crystal & space group & system & functional & result \\
\hline
TiCoSi & #157 & Lu dopant on a Ti site (LuTi), site fraction 1/9 & SCAN+rVV10 & near-Fermi-level density of states (DOS, window half-width ≈ 0.4 eV) 0.614 states/eV per atom \\
La2ZnGe & Fm-3m & neutral La vacancy, 32-atom cell, from the pure elements & r2SCAN+D3(BJ) & formation enthalpy 1.85 eV \\
PdAg5Sn2 & #156 & - & DFT (PBEsol) & near-Fermi-level density of states (DOS, window half-width ≈ 0.2 eV) 0.329 states/eV per atom \\
NbPd2 & #139 & (100) face, film 8.4 angstroms in thickness & HSE06 hybrid DFT & electron work function 4.35 eV \\
Ti4O5 & I4/m & Nb substituting for Ti, 1 in 16 & r2SCAN meta-GGA & c-axis lattice parameter 4.108 Å; average of the 6 shortest interatomic distances from the doping site 2.148 Å; relative change in mean atomic volume 1.157 % \\
Ba2TiSnO6 & #225 & N dopant on an O site (NO), site fraction 1/24 & r2SCAN+D3(BJ) & total spin magnetic moment of the cell 1 μ_B; maximum atom-resolved spin moment 0.656 μ_B \\
SrCuGa2Al & #119 & (100) face, film 4.2 angstroms in thickness & r2SCAN meta-GGA & theoretical energy band gap 0.00 eV \\
In3PSb2 & P3m1 & neutral In vacancy (site 5 of 6), 36-atom cell, from the pure elements & PET-OMAD-S (machine-learned potential) & formation enthalpy 2.18 eV \\